Computed values

| Compound | Symmetry | Case | measured | Method | Result |
|---|---|---|---|---|---|
| Ge₃Si₁₂P | P1 | pair in the middle configuration | - | PET-MAD-S 1.6 (machine-learned potential) | E_int of the pair (< 0 for attraction) 0.306 eV |
| (100)-oriented Cr₂Tl surface | I4/mmm | 7.6 Å thick layer | - | SevenNet-l3i5 (machine-learned potential) | surface formation energy 1.54 J/m^2 |
| Al₃InP₂AsSb | Pmm2 | - | - | PBE | ρ 3.771 g/cm³; average nearest-neighbour interatomic distance 2.475 angstrom; cell length a 4.125 angstrom; unit cell dimension b 8.277 angstrom; unit cell dimension c 5.860 angstrom; mean nearest-neighbour (NN) distance of indium for a coordination number of 4 2.626 angstrom |
| (11-20)-oriented CdSiNSb surface | P3m1 | 5.9 Å thick layer | - | PBEsol | CBM depth below vacuum 4.12 eV |
| TiMoS₂Se₂ | P3m1 | - | - | LDA | near-Fermi-level density of states (DOS, window half-width ≈ 0.4 eV) 0.260 states/eV per atom |
| PtNiSi2 | Pmn21 | (100) surface, 7.0 Å film | - | PBE | near-Fermi-level density of states (DOS, window half-width ≈ 0.2 eV) 0.405 states/eV per atom |
| willemite-II silicon nitride | I-43d | neutral point defect V_Si, 28 atoms/cell | undoped Si3N4 (amorphous): band gap 5.0 eV (approximate value) | HSE06 | calculated widest gap in the density of states around EF 3.086 eV; calculated energy gap between occupied and unoccupied states 1.450 eV; total spin magnetic moment of the cell 4 μB; max. atomic spin moment ms 0.525 μB |
| In₄Ga₂Al₂Sb₃As₅ | Amm2 | - | - | MACE-MPA-0 (machine-learned potential) | bulk elastic modulus 51 GPa |
| (100)-oriented PdNiGe surface | P4/nmm | 3.6 Å thick layer | - | PBE | near-Fermi-level density of states (DOS, window half-width ≈ 0.2 eV) 0.529 states/eV per atom |
| KLaMoO₄ | P4/nmm | - | - | PBEsol | cell length a 3.973 angstrom; unit cell dimension c 12.86 angstrom |
| (001)-oriented Mg₂ZnO₃ surface | Immm | 18.2 Å thick layer | - | r2SCAN | CBM depth below vacuum 2.55 eV |
| Th5Bi3 | P63/mcm | Sn substituting for Bi, 8.33% Sn | - | r2SCAN | near-Fermi-level density of states (DOS, window half-width ≈ 0.4 eV) 1.079 states/eV per atom |